Task: estimate the r²SCAN result for BaSrNi₄Sn₂ in P6̄m2.
Answer: calculated E_g (with SOC) 0.00 eV

Q: What does r²SCAN give for NiPdPt₂ in R3̄m?
A: The calculated E_g (with SOC) is 0.00 eV.